| Crystal | System | Method | Remark | Segregation energy at the most favorable segregation site, referenced to the lowest-energy bulk W site (negative means segregation is favorable) [eV] |
|---|---|---|---|---|
| Co at the Σ3 (111)[1-10] symmetric tilt grain boundary in bcc W | 1.44 solute atoms per nm² | RPBE | the same calculation in r2SCAN missed its lab check | -1.65 |